First-principles data

NbVO4 [I41md] by r2SCAN+U+rVV10 -> cell volume per atom 11.0 Å^3/atom
lead nickel vanadate [No. 110] by r2SCAN+U -> cell volume per atom 12.1 Å^3/atom
SbAsTe3 [C2/m] by r2SCAN+rVV10 -> κ$_L$ along the highest-κ direction at room temperature (r2SCAN, BTE) 1.77 W/mK
CdZnAs$_4$ [No. 22] by r2SCANh -> low-frequency dielectric constant 17.3